First-principles data

We ran HSE06 on Ni2NbAl (space group Fm-3m) (remark: not checked against measurements; the lattice has imaginary phonons at 295 K in one or more functionals) and found that its ρ₀λ figure of merit in the constant-mean-free-path approximation is 13.7 ×10⁻¹⁶ Ω m².